Compound	Space group	System	Functional	V0 (LDA) [Å³/atom]	E_form calculated within the LDA [eV per atom]
MgNb2N4	Cc	compare: mixture	LDA	11.91	-1.205